First-principles data

Task: estimate the DFT (PBEsol) result for the (001) surface plane of MnP-type NiSi (5.5 Å film).
Answer: surface energy σ 2.06 J/m²

Q: What does PW91 give for the (11-20) surface plane of PbSiC2 (P3m1) (3.4 Å film)?
A: The surface energy σ is 0.91 J/m².

Q: What does PBE+D3 give for the (11-20) surface plane of Pb3C2Ge (P3m1) (4.0 Å film) (remark: doubtful: it includes the strain energy of another functional's geometry)?
A: The surface energy σ is 0.68 J/m².

Task: estimate the SevenNet-l3i5 (machine-learned potential) result for the (110) surface plane of ordered Mg0.5Zn0.5O (P4/mmm) (8.6 Å film).
Answer: surface energy σ 0.68 J/m²